Computed values

[transition-state theory on ωB97M-V//r2SCAN+rVV10] amorphous Al2O3 surface with an OH density of 7.2 nm⁻², GaCl3 adsorbed on a full inhibitor layer of aniline (bound by aniline + OH* → C6H6N* + H2O; 4.5 per nm²), surface cell area 1.11 nm², p = 10 Pa (remark: not checked against measurements; one patch of a glass that a learned potential made; the slab has a lower form; with estimated vibrations): log₁₀ of the equilibrium fractional surface coverage of the undissociated molecule at 250 °C, reactions excluded = -10.1
[transition-state theory on r2SCAN+rVV10] W(110), with half a layer of O in threefold hollows (2×1), reaction [C6H6N]* + HfCl4 → Cl* + [C6H6N]HfCl3* at a full inhibitor layer of aniline (bound by aniline → C6H6N* + ½ H2; 3.5 per nm²), less one molecule per cell,, 1.70 nm² cell, gas at 10 Pa (remark: not checked against measurements; from a constrained structure, not a true saddle; other bonds change too; the product can fall back, so it assumes a further step that takes 1 s; with estimated vibrations): log10 of the net rate per site in s⁻¹ at 150 °C, ignoring competing reactions = 4.2, log10 of the net rate per site in s⁻¹ at 250 °C, ignoring competing reactions = 3.7, log10 of the net rate per site in s⁻¹ at 350 °C, ignoring competing reactions = 1.2
[transition-state theory on HSE06-D3(BJ)//r2SCAN+rVV10] amorphous HfO2 surface with an OH density of 6.7 nm⁻², (cyclopentadienyl)tris(dimethylamido)hafnium adsorbed on a full inhibitor layer of trimethoxy(phenyl)silane (bound by SiPh(OMe)3 + H* → SiC8H11O2* + CH4O; 2.5 per nm²), surface cell area 1.19 nm², p = 10 Pa (remark: not checked against measurements; one patch of a glass that a learned potential made; with estimated vibrations): log₁₀ of the equilibrium fractional surface coverage of the undissociated molecule at 250 °C, reactions excluded = -8.0
[rev-vdW-DF2//r2SCAN+rVV10] Cu2O(100) with 5.6 bridging OH per nm² (a model of copper's native oxide), carrying the product of O-H* + RuCpEt(CO)2 → O-RuEt(CO)2* + CpH, H2 adsorbed, 1.43 nm² periodic slab model (remark: not checked against measurements; the precursor's own reaction is doubtful): energy change on adsorption of the intact molecule (negative if bound) = -0.06 eV
[transition-state theory on HSE06-D3(BJ)//r2SCAN+rVV10] amorphous SiO2 surface with an OH density of 4.1 nm⁻², reaction O-H* + Ru(EtCp)2 → O-Ru(EtCp)* + EtCpH (Ru(EtCp)2 = bis(ethylcyclopentadienyl)ruthenium) at a full inhibitor layer of (3-aminopropyl)triethoxysilane (bound by APTES + H* → SiC7H18NO2* + C2H6O; 1.4 per nm²), less one molecule per cell,, surface cell area 1.45 nm², p = 10 Pa (remark: not checked against measurements; one patch of a glass that a learned potential made; the slab has a lower form; with estimated vibrations): lg(k_des/s⁻¹) for gaseous product desorption, T = 250 °C = 8.0, log10 of the reactive sticking probability at 250 °C = -21.1
[transition-state theory on r2SCAN+rVV10] pristine (100) surface of TiN, reaction LaCp3 → C15H14La* + H* (by C-H scission, on the surface's metal atoms; LaCp3 = tris(cyclopentadienyl)lanthanum) at a full inhibitor layer of aniline (bound by aniline → C6H6N* + ½ H2; 4.5 per nm²), less one molecule per cell,, surface cell area 1.78 nm², p = 10 Pa (remark: not checked against measurements; with estimated vibrations): Arrhenius activation energy of the reaction from the adsorbed state at 250 °C = 0.83 eV, log10(ν / s⁻¹) of the reaction out of the adsorbed state at 250 °C = 12.7, log10 of the rate constant from the adsorbed state in s⁻¹ at 250 °C = 4.7, log10 of the reactive sticking probability at 250 °C = -4.9
[rev-vdW-DF2//r2SCAN+rVV10] a-Si3N4 surface bearing 4.3 NH2 groups and 4.3 NH groups per nm², bis(ethylcyclopentadienyl)ruthenium adsorbed on a full inhibitor layer of phenol (bound by phenol → C6H5O* + H*; 1.7 per nm²), 1.16 nm² periodic slab model (remark: not checked against measurements; one patch of a glass that a learned potential made; the slab has a lower form): energy change on adsorption of the intact molecule (negative if bound) = -0.95 eV
[transition-state theory on optB88-vdW//r2SCAN+rVV10] AlN(0001) with a mixed 3:1 NH2:NH3 termination, one group on every top Al atom, reaction Mo(PhEt)2 → Mo(PhEt)* + PhEt (Mo(PhEt)2 = bis(ethylbenzene)molybdenum), surface cell area 1.00 nm², p = 10 Pa (remark: r2SCAN+rVV10 missed its lab check on sticking probabilities; a higher saddle may lie on the way; a lower path may exist; a structure isn't fully relaxed; an unconfirmed saddle; from a constrained structure, not a true saddle; the polar slab has an unscreened field): log10 of the reactive sticking probability at 250 °C = -12.3
[transition-state theory on HSE06-D3(BJ)//r2SCAN+rVV10] amorphous MoO3 with 4.1 OH per nm² (a model of molybdenum's native oxide), reaction Ru(EtCp)(NC4H4) → C11H12NRu* + H* (by C-H scission; Ru(EtCp)(NC4H4) = (ethylcyclopentadienyl)(pyrrolyl)ruthenium), 1.46 nm² cell, gas at 10 Pa (remark: r2SCAN+rVV10 missed its lab check on sticking probabilities; an upper limit; from a constrained structure, not a true saddle; its electronic state is in doubt; one patch of a glass that a learned potential made; with estimated vibrations): log10 of the net rate per site in s⁻¹ at 150 °C, ignoring competing reactions = -29.3, log10 of the net rate per site in s⁻¹ at 250 °C, ignoring competing reactions = -23.3, log10 of the net rate per site in s⁻¹ at 350 °C, ignoring competing reactions = -19.8, log10 of the net rate per site in s⁻¹ at 450 °C, ignoring competing reactions = -17.3
[rev-vdW-DF2//r2SCAN+rVV10] bare Cu(110), reaction RuO4 → RuO3* + O*, 1.08 nm² cell (remark: r2SCAN+rVV10 missed its lab check on barriers): transition-state energy relative to the adsorbed state = 0.37 eV, transition-state energy relative to the separated reactants = -2.98 eV
[rev-vdW-DF2//r2SCAN+rVV10] bare ruthenium(0001), reaction Ta(NtBu)(NMe2)3 → Ta(NtBu)(NMe2)2* + NMe2* (Ta(NtBu)(NMe2)3 = (tert-butylimido)tris(dimethylamido)tantalum) at a full inhibitor layer of (dimethylamino)trimethylsilane (bound by SiMe3(NMe2) → SiC5H14N* + ½ H2; 1.9 per nm²), 1.57 nm² periodic slab model (remark: not checked against measurements; from a constrained structure, not a true saddle; the inhibitors move aside, over an unknown barrier): transition-state energy relative to the adsorbed state = 2.46 eV
[transition-state theory on rev-vdW-DF2//r2SCAN+rVV10] bare molybdenum(110), reaction [C2H5O]* + Ru(tmm)(CO)3 → [C2H5O]Ru(tmm)(CO)2* + CO (Ru(tmm)(CO)3 = tricarbonyl(trimethylenemethane)ruthenium) at a full inhibitor layer of ethanol (bound by EtOH → C2H5O* + ½ H2; 5.9 per nm²), less one molecule per cell,, surface cell area 1.54 nm², p = 10 Pa (remark: not checked against measurements; a lower path may exist; from a constrained structure, not a true saddle; the reference layer relaxed to a lower form; the top may be a constrained point on the way into the layer; with estimated vibrations): log10 of the net rate per site in s⁻¹ at 150 °C, ignoring competing reactions = -8.7, log10 of the net rate per site in s⁻¹ at 250 °C, ignoring competing reactions = -7.5, log10 of the net rate per site in s⁻¹ at 350 °C, ignoring competing reactions = -6.7
[transition-state theory on r2SCAN+rVV10] amorphous RuO2 film on Ru(0001) bearing 3.8 OH/nm² (model of the native oxide on Ru), reaction Ru(tmm)(CO)3 → Ru(tmm)(CO)2* + CO (Ru(tmm)(CO)3 = tricarbonyl(trimethylenemethane)ruthenium) at a full inhibitor layer of acetylacetone (enol) (bound by Hacac + OH* → C5H7O2* + H2O; 2.5 per nm²), surface cell area 1.57 nm², p = 10 Pa (remark: not checked against measurements; from a constrained structure, not a true saddle; its electronic state is in doubt; one patch of a glass that a learned potential made; the constraint may raise the top; the true top may be higher; with estimated vibrations): log10 of the net rate per site in s⁻¹ at 150 °C, ignoring competing reactions = -7.1, log10 of the net rate per site in s⁻¹ at 250 °C, ignoring competing reactions = -5.9, log10 of the net rate per site in s⁻¹ at 350 °C, ignoring competing reactions = -5.1
[transition-state theory on optB88-vdW//r2SCAN+rVV10] (OH + H)/Si(100)-(2×1) (1 OH and 1 H per dimer, all OH on the same side of the row), tricarbonyl(trimethylenemethane)ruthenium adsorbed on a full inhibitor layer of (dimethylamino)trimethylsilane (bound by SiMe3(NMe2) + H* → SiC3H9* + C2H7N; 3.4 per nm²), surface cell area 1.18 nm², p = 10 Pa (remark: not checked against measurements; with estimated vibrations): log₁₀ of the equilibrium fractional surface coverage of the undissociated molecule at 250 °C, reactions excluded = -9.2
[rev-vdW-DF2//r2SCAN+rVV10] hydroxylated monoclinic ZrO2(-111), with 4.5 bridging OH per nm², carrying the product of O-H* + MoO2Br2 → O-MoO2Br* + HBr, reaction MoO2Br* + H2 → (MoO2Br·H2)* (with its H-H bond parted), 1.33 nm² cell (remark: not checked against measurements; a structure isn't fully relaxed): reaction energy before product desorption, relative to the separated reactants = 0.38 eV
[RPBE//r2SCAN+rVV10] clean C54-TiSi2(001) surface, reaction Hf(MeCp)2Me(OMe) → C14H19HfO* + H* (by C-H scission; Hf(MeCp)2Me(OMe) = methoxo(methyl)bis(methylcyclopentadienyl)hafnium), 1.57 nm² periodic slab model (remark: r2SCAN+rVV10 missed its lab check on barriers; a lower, reacted state exists; the saddle may be that of another motion; the slab has a lower form): transition-state energy relative to the adsorbed state = 0.51 eV
[transition-state theory on r2SCAN+rVV10] amorphous WO3 with 4.1 OH per nm² (a model of tungsten's native oxide), carrying the product of O-H* + Ru(EtCp)(dmpd) → O-Ru(EtCp)* + Hdmpd, reaction Ru(EtCp)* + H2 → RuH* + EtCpH, surface cell area 1.46 nm², p = 10 Pa (remark: not checked against measurements; a lower path may exist; one patch of a glass that a learned potential made; the precursor's own reaction is doubtful; with estimated vibrations): Arrhenius activation energy of the reaction from the adsorbed state at 250 °C = 1.14 eV, log10(ν / s⁻¹) of the reaction out of the adsorbed state at 250 °C = 13.1, log10 of the rate constant from the adsorbed state in s⁻¹ at 250 °C = 2.1, log10 of the reverse rate constant in s⁻¹ at 250 °C = 7.4, log10 of the forward turnover frequency in s⁻¹ at 250 °C, neglecting the reverse reaction = -4.5
[optB88-vdW//r2SCAN+rVV10] Ge(100)-(2×1) with two H per dimer, one on each dimer atom, SiHCl3 adsorbed, 1.28 nm² periodic slab model (remark: not checked against measurements): energy change on adsorption of the intact molecule (negative if bound) = -0.40 eV
[transition-state theory on r2SCAN+rVV10] bare cobalt(0001), reaction HfCl4 → HfCl3* + Cl* at a full inhibitor layer of trimethoxy(propyl)silane (bound by Si(nPr)(OMe)3 → SiC6H15O3* + ½ H2; 1.4 per nm²), surface cell area 1.47 nm², p = 10 Pa (remark: not checked against measurements; a higher saddle may lie on the way; no saddle was found; the product can fall back, so it assumes a further step that takes 1 s; the products lie above the transition state; with estimated vibrations): log10 of the net rate per site in s⁻¹ at 150 °C, ignoring competing reactions = -8.1, log10 of the net rate per site in s⁻¹ at 250 °C, ignoring competing reactions = -6.6, log10 of the net rate per site in s⁻¹ at 350 °C, ignoring competing reactions = -5.5
[transition-state theory on rev-vdW-DF2//r2SCAN+rVV10] hydroxylated rutile SnO2(110), with 4.7 terminal OH and 4.7 bridging OH per nm², reaction O-H* + MoCl5 → O-MoCl4* + HCl at a full inhibitor layer of (dimethylamino)trimethylsilane (bound by SiMe3(NMe2) + H* → SiC3H9* + C2H7N; 2.3 per nm²), 1.29 nm² cell, gas at 10 Pa (remark: not checked against measurements; a higher saddle may lie on the way; from a constrained structure, not a true saddle; sensitive to the slab's thickness; with estimated vibrations): Arrhenius activation energy of the reaction from the adsorbed state at 400 °C = 2.13 eV, log10 of the rate constant from the adsorbed state in s⁻¹ at 400 °C = -3.8, log10 of the reactive sticking probability at 400 °C = -18.9
[transition-state theory on HSE06-D3(BJ)//r2SCAN+rVV10] wurtzite CoO(0001) with 5.7 bridging OH per nm² (a model of cobalt's native oxide), MoO2Cl2 adsorbed on a full inhibitor layer of butanethiol (bound by BuSH + OH* → C4H9S* + H2O; 5.7 per nm²), less one molecule per cell,, 1.40 nm² cell, gas at 10 Pa (remark: not checked against measurements; it binds more strongly between the inhibitors; rates may be too high at low temperature; with estimated vibrations): log₁₀ of the equilibrium fractional surface coverage of the undissociated molecule at 400 °C, reactions excluded = -10.0